Computed values

Within r2SCAN+rVV10, HgIn$_{2}$O$_{2}$IBr$_{2}$ in P-1, no. 2 is found to have a bulk modulus K of 19 GPa.
magnesium potassium phosphate in P6$_{3}$, no. 173 was studied in PBEsol, where its bulk modulus K equals 39 GPa.
Within r2SCAN, niobium oxide trifluoride in P2$_{1}$2$_{1}$2$_{1}$, no. 19 is found to have a bulk modulus K of 35 GPa.
Within r2SCAN+U, LiFe2F6 in P42nm is found to have a bulk modulus K of 80 GPa.
Within r2SCAN+U, Ti$_{3}$V$_{2}$O$_{11}$ in C2, no. 5 is found to have a bulk modulus K of 172 GPa.
Ag$_{3}$Au$_{5}$S$_{4}$ in R-3m, no. 166 was studied in r2SCAN, where its bulk modulus K equals 45 GPa.
Within r2SCAN, Hf5BN4 in I4/m is found to have a bulk modulus K of 255 GPa.
Within r2SCAN+rVV10, Li$_{2}$MgCd$_{4}$SiTe$_{8}$ in I-4m2, no. 119 is found to have a bulk modulus K of 32 GPa.